Formula  Space group  System  Method  Remark  Energy of substitution [eV]
AuFeSr2O6  R-3  La incorporated on the Sr sublattice (La_Sr), 1 in 6  HSE06  not the ground state; doubtful: it includes the strain energy of another functional's geometry  -2.8
RhInNa2O4  P2/m  Mg incorporated on the Na sublattice (Mg_Na) (site 1 of 2), 1 in 8  PBEsol  -  -0.1
V2WNbO8  Cm  N incorporated on the O sublattice (N_O) (site 4 of 8), 1 in 24  r²SCAN  -  2.8
AlAg2  P2/m  Li incorporated on the Ag sublattice (Li_Ag) (next to 10 Ag and 2 Al), 1 in 16  r2SCAN+SOC  doubtful: it includes the strain energy of another functional's geometry  -0.6
ZnPd2Zr3  P4mm  In incorporated on the Pd sublattice (In_Pd) (13-fold site), 1 in 8  r²SCAN  -  1.3
PtRh2Y  C2/m  Ag incorporated on the Pt sublattice (Ag_Pt) (site 1 of 2), 1 in 9  r²SCAN  -  1.8
Cd3Mg3S5Se  Pm  Ag incorporated on the Mg sublattice (Ag_Mg) (site 3 of 3), 1 in 6  r²SCAN  -  4.0
SnSb2Te4  R-3m  P incorporated on the Sb sublattice (P_Sb), 1 in 8  LDA  doubtful: it includes the strain energy of another functional's geometry  0.9
delafossite YCuO2  R-3m  La substituting for Y, 1 in 7  r2SCAN+D3(BJ)  -  0.6
CaLa2Se4  P2/m  Bi substituting for Ca, 1 in 4  r2SCAN+rVV10  -  5.0
InN  F-43m  Li substituting for In, 1 in 27  LDA  doubtful: it includes the strain energy of another functional's geometry  2.6
RuCo2Ni3Al6  Pmm2  Mn substituting for Ni (next to 8 Al, 5 Ni and 1 Ru), 1 in 6  PET-OMat-S (machine-learned potential)  -  1.0
c-Zr3N4  I-43d  Mn substituting for Zr, 1 in 12  HSE06  doubtful: it includes the strain energy of another functional's geometry  5.5
Ga7InTe4S4  P3m1  As incorporated on the Te sublattice (As_Te) (site 2 of 4), 1 in 12  r2SCAN+D3(BJ)  -  0.9
Zn4Cu2La  I4/mmm  Ca incorporated on the La sublattice (Ca_La), 1 in 4  PBEsol  -  0.1
lithium hexahydridoplatinate(IV)  Fm-3m  In incorporated on the Pt sublattice (In_Pt), 1 in 8  PBEsol  -  5.8
A15 triniobium aluminide  Pm-3n  Mg incorporated on the Nb sublattice (Mg_Nb), 1 in 24  r2SCAN+rVV10  -  0.5
Mg4CsP2As  P4/mmm  Si incorporated on the As sublattice (Si_As), 1 in 4  MACE-MPA-0 (machine-learned potential)  -  1.7
Al2Nb3C  P4132  As incorporated on the Al sublattice (As_Al), 1 in 8  PBEsol  doubtful  0.6
Cs2PdSb2  C2/c  Pt substituting for Pd, 1 in 6  r²SCAN  -  0.0
AlGa2Sb3  Pmm2  In incorporated on the Ga sublattice (In_Ga) (site 2 of 3), 1 in 8  r2SCAN+D3(BJ)-ATM  -  0.1
Sn3Ag8  C2/m  Al incorporated on the Sn sublattice (Al_Sn) (next to 11 Ag and 1 Sn), 1 in 9  r2SCAN+SOC  doubtful: it includes the strain energy of another functional's geometry  -0.2
Al2Ti6N  Fm-3m  Hf incorporated on the Ti sublattice (Hf_Ti), 1 in 24  PET-OMat-S (machine-learned potential)  -  0.3
alpha-osmium tetraphosphide  P21/c  Co incorporated on the Os sublattice (Co_Os), 1 in 6  r²SCAN  -  0.8